Computed values

formula & space group & system & theory & remark & formation energy [eV] \\
\hline
YB2C2 & P4/mbm, No. 127 & neutral boron vacancy (VB), 40 atoms per supercell, pure elements as reference & PBEsol & - & 3.07 \\
WMo3Te8 & P-6m2 & neutral Te vacancy (site 2 of 4), 36-atom cell, from the pure elements & PET-OMat-S (machine-learned potential) & doubtful: it includes the strain energy of another functional's geometry & 2.06 \\